OrbMol (a learned potential, on PBE0 structures) run on reaction HF + F3Si–OCH3 → products finished: barrier = 0.652 eV, reaction energy = -0.224 eV
CCSD(T) (Psi4, jul-cc-pV(D+d)Z) run on process in which HF and CH3OH jointly react with H3Si-OH finished: barrier = 0.0030 eV, reaction energy = -0.475 eV